[DFT-PBEsol] KAuC₂ (space group P4/mmm): bulk modulus B_0 = 40 GPa
[DFT (r2SCAN)] LaAl₂Si₂ (space group P3̄m1), neutral Al-on-Si antisite, relative to the pure elements, supercell of 45 atoms: formation enthalpy = 0.8 eV
[hybrid DFT (HSE06)] ScS (space group P63/mmc), Ti substituting for Sc, 1 in 18 (remark: doubtful: it includes the strain energy of another functional's geometry): substitution energy E_sub = 0.9 eV
[HISS] (110)-oriented Ta₂WMn surface (space group Fm3̄m), film 4.4 angstroms in thickness (remark: doubtful: it includes the strain energy of another functional's geometry): γ_surf = 3.4 J/m²
[PET-OMAD-S (machine-learned potential)] Y₅Sc₃As₂P₆ (space group R3̄m): isotropic shear modulus μ (Hill approximation) = 55.91 GPa, Hill-averaged Young's modulus = 138.6 GPa, elastic stiffness constant C11 = 158.7 GPa, elastic stiffness constant C12 = 45.62 GPa, elastic stiffness constant C13 = 61.93 GPa, elastic stiffness constant C33 = 143.1 GPa
[DFT-PBEsol] (111)-oriented RhSn₂ surface (space group Fm3̄m), film 10.9 angstroms in thickness: work function Φ = 4.4 eV
[DFT (r2SCAN)] CrPd₄Au₄ (space group I4/mmm) (remark: not the ground state): heat of formation = -0.1 eV/atom
[DFT (r2SCAN)] FeGaAl (space group I4mm): a-axis lattice constant = 3.014 Å, unit-cell edge length c = 8.262 Å, ρ = 6.751 g/cm³, mean distance to the closest neighbouring atom = 2.490 Å, shortest interatomic contact = 2.485 Å
[DFT (r2SCAN)] ScTiNi (space group P-62m), Mg substituting for Sc, 1 in 9: substitution energy E_sub = 0.7 eV
[rigid-ion Morse (force field)] Zr₃TiSi₄O₁₆ (space group C2): mean atomic volume = 10 A^3/atom
[r2SCAN+rVV10] TaW₃S₅Te₃ (space group Pm), neutral Te vacancy defect (site 1 of 3), 24 atoms/cell: average outward breathing displacement of the defect's nearest neighbours = -0.088 Å, maximum host-atom displacement = 0.111 Å
[hybrid DFT (HSE06)] Rb₃NiO₂ (space group P4₂/mnm): net spin moment = 0.2 Bohr magnetons per atom
[SOGGA] (001)-oriented GeO₂ surface (space group C2/m), film 15.1 angstroms in thickness: calculated electronic band gap = 2.6 eV [measured: bulk GeO2 (rutile, P42/mnm): band gap = 4.6 eV]
[rev-vdW-DF2] Si11C (space group P-4m2), neutral C interstitial, 48-atom cell, Si-rich (remark: doubtful: it includes the strain energy of another functional's geometry): formation enthalpy = 1.7 eV
[DFT (r2SCAN)] Hf₅TiC₆ (space group P3̄m1), neutral C vacancy defect (site 2 of 3), 36 atoms/cell: density of states N(E) averaged over approximately E_F ± 0.4 eV = 0.149 states/eV per atom
[N12] CsRbHOCl (space group Cm), neutral H vacancy defect, 30 atoms/cell: total spin moment per cell = 1 Bohr magnetons, highest spin moment of any atom = 0.782 Bohr magnetons